When CHC adsorbate on Mo3Si(110), Si-terminated is calculated with rev-vdW-DF2, the d_min(C–Si), adsorbate C to surface Si is 1.88 angstrom, the d_min(C–Mo), adsorbate C to surface Mo is 2.14 angstrom, the r(C–C) within the adsorbate is 1.43 angstrom and the r(C–H) within the adsorbate is 1.11 angstrom.